{"formula": "YCoH₆", "sg": "R3̄m, rhombohedral", "xc": "HSE06 hybrid DFT", "elastic Debye temperature [K]": 612.1}
{"formula": "MgBe₂S₃", "sg": "Cc, monoclinic", "xc": "r2SCAN meta-GGA", "elastic Debye temperature [K]": 563.0}
{"formula": "YHfTaO₆", "sg": "P4₂nm, tetragonal", "xc": "DFT (PBEsol)", "elastic Debye temperature [K]": 479.4}
{"formula": "Ca₃SeC₃", "sg": "P6̄m2, hexagonal", "xc": "SG4", "elastic Debye temperature [K]": 401.9}
{"formula": "ZrHf₂Ru", "sg": "P4mm, tetragonal", "xc": "HSE06 hybrid DFT", "elastic Debye temperature [K]": 307.9}
{"formula": "Ga₃AlPSb₃", "sg": "Amm2, orthorhombic", "xc": "DFT (PBEsol)", "elastic Debye temperature [K]": 282.5}
{"formula": "TaNb2Ge6", "sg": "C222", "xc": "DFT (PBEsol)", "elastic Debye temperature [K]": 465.0}
{"formula": "TiIrRhAl", "sg": "I4̄m2, tetragonal", "xc": "DFT (PBEsol)", "elastic Debye temperature [K]": 446.6}
{"formula": "PdCu2In", "sg": "P4/mmm", "xc": "DFT (PBEsol)", "elastic Debye temperature [K]": 298.7}
{"formula": "WGeSi", "sg": "I4mm, tetragonal", "xc": "DFT-LDA", "elastic Debye temperature [K]": 532.7}
{"formula": "Sr4OSe3", "sg": "R-3m", "xc": "DFT (PBEsol)", "elastic Debye temperature [K]": 253.4}
{"formula": "Pt2B", "sg": "Pnnm", "xc": "PET-MAD-S 1.6 (machine-learned potential)", "elastic Debye temperature [K]": 272.4}
{"formula": "GaAlBSb₃", "sg": "Imm2, orthorhombic", "xc": "PET-MAD-S 1.6 (machine-learned potential)", "elastic Debye temperature [K]": 306.3}
{"formula": "VTlF3", "sg": "Pm-3m", "xc": "DFT (PBEsol)", "elastic Debye temperature [K]": 235.0}
{"formula": "NbTaW₂Si₂", "sg": "Fmm2, orthorhombic", "xc": "DFT (PBEsol)", "elastic Debye temperature [K]": 411.9}
{"formula": "SrH2PbO2Br2", "sg": "Cm", "xc": "DFT (PBEsol)", "elastic Debye temperature [K]": 190.2}
{"formula": "Y2AsTe", "sg": "R-3m", "xc": "DFT (PBEsol)", "elastic Debye temperature [K]": 304.6}
{"formula": "Ta₃W₂Mo", "sg": "P2/m, monoclinic", "xc": "DFT (PBEsol)", "elastic Debye temperature [K]": 302.7}
{"formula": "Cs2Li2SSe", "sg": "P4mm", "xc": "DFT (PBEsol)", "elastic Debye temperature [K]": 206.2}
{"formula": "BaSrPdO₂Se", "sg": "I4/mmm, tetragonal", "xc": "DFT (PBEsol)", "elastic Debye temperature [K]": 278.9}
{"formula": "Y₂Sc₂AlN₅", "sg": "Immm, orthorhombic", "xc": "DFT (PBEsol)", "elastic Debye temperature [K]": 717.0}
{"formula": "ZrTaMoSi₆", "sg": "P2, monoclinic", "xc": "DFT (PBEsol)", "elastic Debye temperature [K]": 611.8}
{"formula": "RhPtAl₂", "sg": "I4/mmm, tetragonal", "xc": "DFT (PBEsol)", "elastic Debye temperature [K]": 399.0}
{"formula": "Sr₃SeTe₂", "sg": "P3̄m1, trigonal", "xc": "DFT (PBEsol)", "elastic Debye temperature [K]": 225.9}